Simulation summary

Calculations on the Al_Ru-B_i pair in ruthenium in P63/mmc (cell with 96 lattice sites, defect–defect distance 3.56 Å, 2 bridging host atoms, B 6-fold coordinated to Ru) with RPBE on rescaled r2SCAN geometries (remark: not checked against measurements; the interaction reaches far, so further shells and periodic images may matter) yield an E_b (positive if bound) of 0.077 eV.

With RPBE on rescaled r2SCAN geometries, we obtain for the substitutional As-As pair on Si sites in nickel monosilicide in Pnma (structure type: MnP, supercell: 96 sites, pair distance: 2.80 Å, site-to-site distance: 2.65 Å, shared host neighbors: 2) (remark: not checked against measurements) an E_b (positive if bound) of 0.014 eV.

Calculations on the substitutional Mn-Mn pair on Rh sites in rhodium in Fm-3m (108 sites, pair separation 3.78 Å, site-to-site distance 3.81 Å, 4 host atoms adjacent to both, ferromagnetic (parallel) spins) with PBEsol on rescaled r2SCAN geometries (remark: the same calculation in r2SCAN missed its lab check on indium's pairs in Cu and Ag) yield an E_b (positive if bound) of -0.023 eV.

With PBEsol on rescaled r2SCAN geometries, we obtain for a pair of substitutional Al and P atoms on the Mo sublattice of molybdenum in Im-3m (108 sites, pair separation 2.90 Å, site-to-site distance 2.73 Å, zero shared host neighbours) (remark: the same calculation in r2SCAN missed its lab check on indium's pairs in Cu and Ag) an E_b (positive if bound) of -0.398 eV.

Calculations on a pair of hydrogen and oxygen interstitials in cobalt in Fm-3m (pair at 4.31 Å in a cell of 108 lattice sites, no bridging host atoms, 6 Co in the first shell of H, 6 in that of O) with RPBE on rescaled r2SCAN geometries (remark: not checked against measurements) yield an E_b (positive if bound) of -0.007 eV.

Calculations on the C-N pair (interstitial C and interstitial N) in RuAl in Pm-3m (CsCl type structure, 108-site supercell, 4.21 Å apart, sharing 1 host neighbour, C beside 2 Al and 4 Ru, N beside 2 Al and 4 Ru) with PBEsol on rescaled r2SCAN geometries (remark: not checked against measurements) yield an E_b (positive if bound) of 0.000 eV.

With r2SCAN+rVV10, we obtain for one hafnium atom on free-standing monolayer 1H-MoSe2 with oxygen in place of one selenium of the upper face (remark: this method missed its lab check; at its deepest site the atom has taken the place of one Mo, which it pushed off; a lower state that displaces an atom of the sheet isn't counted) an E_bind at the most favourable binding site, free-atom reference, positive when bound of 4.64 eV, a most favourable site energy per Hf atom relative to bulk Hf of 2.05 eV and an energy change from an adatom on the pristine sheet to the most stable site of -2.32 eV.

With rev-vdW-DF2 on r2SCAN+rVV10 geometries, we obtain for one Cl atom on free-standing graphene with a 21.8° tilt boundary of pentagons and heptagons (remark: barely checked against measurements; a lower site may be missing) an E_ads at the preferred site (vs. isolated atom, > 0 if bound) of 1.18 eV, a deepest-site energy referenced to half the gas-phase Cl2 energy, negative if favorable of 0.24 eV and a deepest-site energy with respect to the adsorbed atom on the undefected layer of -0.11 eV.